At the rev-vdW-DF2 level, the point defect Au(Pd) in PdNb₂S₄Se₂ (C2/m) (1 in 5) (remark: doubtful: it includes the strain energy of another functional's geometry) shows an energy of substitution of 0.92 eV.